With DFT (PBEsol), we obtain for Ga4 Zn1 (space group Ccce) (lattice fixed to that of AuGa₄) an average nearest-neighbor distance ⟨dNN⟩ of 2.636 Å and a mean distance d_avg of the 8 nearest atoms from the Zn site of 2.640 Å.
Calculations on Hf9V4As (space group P63/mmc) with DFT (PBE) yield a ΔEf of -0.15 eV atom⁻¹.
With DFT (PBE), we obtain for As1 Cu1 F4 (space group Cmmm) (at 6 GPa) a calculated Eg of 0.00 eV.
With DFT (PBEsol), we obtain for O4 Ti1 V1 (space group I4₁md) (+2.25% (001) biaxial strain) a near-Fermi-level density of states (DOS, window half-width ≈ 0.4 eV) of 0.362 states/eV per atom, a spin polarisation near the Fermi level of 78.71 %, a maximum spin magnetic moment on a single atom of 0.927 μ_B and an average in-plane normal stress (+ tensile, − compressive) of 8.118 GPa.
With LDA+U, we obtain for Au2 Y1 (space group P6/mmm) (at 3 GPa) a near-Fermi-level density of states (DOS, window half-width ≈ 0.2 eV) of 0.675 states/eV per atom.
Calculations on 1T-tin diselenide (space group P-3m1) (shear strain of +5.4% between the [1-100] and [0001] directions) with HSE06@PBE yield a calculated minimum direct energy gap of 1.793 eV. Experiment gives unstrained SnSe2 (CdI2 type, P-3m1) a smallest direct gap of 1.62 eV (single crystal, 300 K, forbidden direct transitions, optical absorption edge).
Calculations on MnFePdNi5 (space group P4/mmm) with DFT (PBE) yield a maximum spin magnetic moment on a single atom of 3.720 μ_B.
Calculations on a two-dimensional structure of F1 I1 Pb1 with HSE06 hybrid DFT yield a calculated minimum direct energy gap of 3.673 eV.